DFT results

AgNaCl2 (Pmmn), 2/2 superlattice / PBEsol / mean separation ⟨d⟩ between silver and its 6 closest neighbors 2.736 Å